Computed values

Li9Al4Sn5 (space group P-3m1) | r2SCAN meta-GGA | average volume of lithium atoms by Bader partitioning 4.1 Å^3 | average volume of aluminum atoms by Bader partitioning 20.6 Å^3 | average volume of tin atoms by Bader partitioning 45.7 Å^3
Na₄Co₃PaO₈ (space group C2/m) | r²SCAN+U | average volume of sodium atoms by Bader partitioning 7.9 Å^3 | average volume of cobalt atoms by Bader partitioning 9.2 Å^3 | average volume of protactinium atoms by Bader partitioning 14.9 Å^3 | average volume of oxygen atoms by Bader partitioning 14.0 Å^3
La₂Ni (space group Cmcm) | r2SCAN meta-GGA | average volume of lanthanum atoms by Bader partitioning 28.9 Å^3 | average volume of nickel atoms by Bader partitioning 26.9 Å^3
YIrO₅ (space group C2/c) | r2SCAN meta-GGA | average volume of yttrium atoms by Bader partitioning 12.4 Å^3 | average volume of iridium atoms by Bader partitioning 10.4 Å^3 | average volume of oxygen atoms by Bader partitioning 14.8 Å^3
CaMgCuAl (space group C2/m) | r2SCAN meta-GGA | average volume of calcium atoms by Bader partitioning 15.1 Å^3 | average volume of magnesium atoms by Bader partitioning 18.7 Å^3 | average volume of copper atoms by Bader partitioning 26.6 Å^3 | average volume of aluminum atoms by Bader partitioning 24.6 Å^3
Ba₃Ag₂PuO₉ (space group P-3m1) | r2SCAN meta-GGA | average volume of silver atoms by Bader partitioning 12.9 Å^3 | average volume of barium atoms by Bader partitioning 23.2 Å^3 | average volume of plutonium atoms by Bader partitioning 12.6 Å^3 | average volume of oxygen atoms by Bader partitioning 13.2 Å^3
Ca₂Pd₅Cu₂Ge (space group P4/mbm) | r2SCAN meta-GGA | average volume of calcium atoms by Bader partitioning 12.5 Å^3 | average volume of palladium atoms by Bader partitioning 19.6 Å^3 | average volume of copper atoms by Bader partitioning 12.8 Å^3 | average volume of germanium atoms by Bader partitioning 17.2 Å^3
RbLiSnO₂ (space group C2/m) | r²SCAN+rVV10 | average volume of rubidium atoms by Bader partitioning 25.3 Å^3 | average volume of lithium atoms by Bader partitioning 2.8 Å^3 | average volume of tin atoms by Bader partitioning 28.7 Å^3 | average volume of oxygen atoms by Bader partitioning 17.3 Å^3
MnInHfS₃ (space group Cmcm) | r2SCAN meta-GGA | average volume of manganese atoms by Bader partitioning 12.3 Å^3 | average volume of indium atoms by Bader partitioning 25.9 Å^3 | average volume of hafnium atoms by Bader partitioning 12.4 Å^3 | average volume of sulfur atoms by Bader partitioning 25.0 Å^3
Rb₂CrI₂Cl₂ (space group Cmce) | r²SCAN+U+rVV10 | average volume of rubidium atoms by Bader partitioning 27.7 Å^3 | average volume of chromium atoms by Bader partitioning 12.5 Å^3 | average volume of iodine atoms by Bader partitioning 54.2 Å^3 | average volume of chlorine atoms by Bader partitioning 28.5 Å^3
Hf₂TiNi₂Pd₂As₄ (space group Pm) | r2SCAN meta-GGA | average volume of hafnium atoms by Bader partitioning 13.4 Å^3 | average volume of titanium atoms by Bader partitioning 10.6 Å^3 | average volume of nickel atoms by Bader partitioning 13.0 Å^3 | average volume of palladium atoms by Bader partitioning 17.8 Å^3 | average volume of arsenic atoms by Bader partitioning 20.4 Å^3
CsLa₂CuSeS₃ (space group Cmcm) | r²SCAN+rVV10 | average volume of cesium atoms by Bader partitioning 34.9 Å^3 | average volume of lanthanum atoms by Bader partitioning 21.6 Å^3 | average volume of copper atoms by Bader partitioning 14.7 Å^3 | average volume of selenium atoms by Bader partitioning 32.5 Å^3 | average volume of sulfur atoms by Bader partitioning 31.8 Å^3
MgPd₃B (space group C2) | r2SCAN meta-GGA | average volume of magnesium atoms by Bader partitioning 5.7 Å^3 | average volume of palladium atoms by Bader partitioning 18.7 Å^3 | average volume of boron atoms by Bader partitioning 7.5 Å^3
IrPtZn₄Si₂ (space group P-6m2) | r2SCAN meta-GGA | average volume of iridium atoms by Bader partitioning 22.5 Å^3 | average volume of platinum atoms by Bader partitioning 22.6 Å^3 | average volume of zinc atoms by Bader partitioning 12.3 Å^3 | average volume of silicon atoms by Bader partitioning 12.2 Å^3
BiCu₂GaSe₄ (space group I-42m) | r²SCAN+rVV10 | average volume of bismuth atoms by Bader partitioning 28.9 Å^3 | average volume of copper atoms by Bader partitioning 15.6 Å^3 | average volume of gallium atoms by Bader partitioning 15.0 Å^3 | average volume of selenium atoms by Bader partitioning 29.7 Å^3
LaMoN₃ (space group Pm) | r2SCAN meta-GGA | average volume of lanthanum atoms by Bader partitioning 18.4 Å^3 | average volume of molybdenum atoms by Bader partitioning 10.0 Å^3 | average volume of nitrogen atoms by Bader partitioning 13.0 Å^3
CoPt12In3 (space group P4/mmm) | r2SCAN meta-GGA | average volume of cobalt atoms by Bader partitioning 9.8 Å^3 | average volume of platinum atoms by Bader partitioning 17.0 Å^3 | average volume of indium atoms by Bader partitioning 12.7 Å^3
Al₂(HPO₃)₃ (space group P6₃/m) | r2SCAN meta-GGA | average volume of aluminum atoms by Bader partitioning 3.2 Å^3 | average volume of hydrogen atoms by Bader partitioning 10.7 Å^3 | average volume of phosphorus atoms by Bader partitioning 3.5 Å^3 | average volume of oxygen atoms by Bader partitioning 15.4 Å^3
C2H6MnO6S (space group Fddd) | r²SCAN+U+rVV10 | average volume of manganese atoms by Bader partitioning 10.2 Å^3 | average volume of hydrogen atoms by Bader partitioning 4.4 Å^3 | average volume of carbon atoms by Bader partitioning 7.2 Å^3 | average volume of oxygen atoms by Bader partitioning 14.9 Å^3 | average volume of sulfur atoms by Bader partitioning 3.4 Å^3
PdPtCu3 (space group C2/m) | r2SCAN meta-GGA | average volume of palladium atoms by Bader partitioning 15.2 Å^3 | average volume of platinum atoms by Bader partitioning 17.0 Å^3 | average volume of copper atoms by Bader partitioning 11.0 Å^3
Ca₂FePt₂ (space group Immm) | r2SCAN meta-GGA | average volume of calcium atoms by Bader partitioning 13.8 Å^3 | average volume of iron atoms by Bader partitioning 18.3 Å^3 | average volume of platinum atoms by Bader partitioning 29.1 Å^3
KBr₂Cl₆ (space group C2/c) | r²SCAN+rVV10 | average volume of potassium atoms by Bader partitioning 19.8 Å^3 | average volume of bromine atoms by Bader partitioning 28.4 Å^3 | average volume of chlorine atoms by Bader partitioning 30.1 Å^3
ZrNi₂Pt (space group P4/mmm) | r2SCAN meta-GGA | average volume of zirconium atoms by Bader partitioning 11.8 Å^3 | average volume of nickel atoms by Bader partitioning 12.5 Å^3 | average volume of platinum atoms by Bader partitioning 19.4 Å^3
AuGeAs₂ (space group I-42d) | r2SCAN meta-GGA | average volume of gold atoms by Bader partitioning 26.5 Å^3 | average volume of germanium atoms by Bader partitioning 20.2 Å^3 | average volume of arsenic atoms by Bader partitioning 24.1 Å^3